Crystal & Symmetry & Functional & Remark & Formation energy from the elements [eV per atom] \\
\hline
In4GaSb5 & I-4 & DFT-LDA & - & -0.1 \\
VIn2AlO6 & R3 & LAK & doubtful: it includes the strain energy of another functional's geometry & -2.5 \\
Ba2MnGa2O6 & R-3m & DFT-LDA & doubtful: it includes the strain energy of another functional's geometry & -2.2 \\
Y2HfN2S2 & I4/mmm & hybrid DFT (HSE06) & doubtful: it includes the strain energy of another functional's geometry & -1.9 \\
Fe2CoAlC & P4/mmm & hybrid DFT (HSE06) & doubtful & 0.0 \\
ordered In0.8Al0.2P & I-4m2 & PET-OMat-S (machine-learned potential) & - & -0.3 \\
SnGaSiN3 & Cc & DFT-LDA & - & -0.6 \\
ZnAsP & P3m1 & hybrid DFT (HSE06) & - & 0.2 \\